Task: estimate the TPSSh result for cuprous hexafluorophosphate in Fm-3m, cubic.
Answer: calculated min. direct gap 2.057 eV

Q: What does DFT-PBEsol give for SrNa₂Br₄ in C2/m, monoclinic?
A: The E_f is -1.9 eV/atom.

Task: estimate the DFT-HSE06 result for MgCd4Te5 in R3m (+2.25% uniaxial strain along [1-100]).
Answer: a 4.697 Å, unit cell dimension c 56.32 Å, calculated density 5.232 g/cm3, mean NN distance 2.832 Å, smallest first-neighbour distance of tellurium 2.801 Å and longest Te bond length in the first coordination shell 2.857 Å

Measurements on Sc2Se3 (Sc2S3 type, orthorhombic, Fddd) find a density of 4.55 g/cm³ (298 K).
Task: estimate the DFT-r2SCAN result for Sc2Se3 in R-3c.
Answer: calculated density 4.455 g/cm3, mean NN distance 2.684 Å, a 6.752 Å, unit cell dimension c 18.51 Å and average distance from the Se site to its 4 nearest neighbors 2.711 Å